Calculated properties

r2SCAN meta-GGA predicts that a (010)-oriented Sr$_3$VO$_6$ surface [Cmc2$_1$] (terminated by 2 O over O, V and 2 Sr, from the bulk band edges) has an electron affinity of 5.07 eV.
r2SCAN meta-GGA predicts that GdO2 [C2/m] has a formation energy of -3.12 eV/atom.
r2SCAN meta-GGA gives a dilute Sc impurity in VNiP [Pnma] (remark: it replaces V) a heat of solution at saturation of 0.47 eV and a change of volume of 6.6 Å³ per solute atom.
r2SCAN meta-GGA gives the (100) surface of CrRh2Se4 [C2/m] (ending in half a plane of Cr over 2 Se) a moment within spheres of topmost atoms (Cr) of 3.63 μB.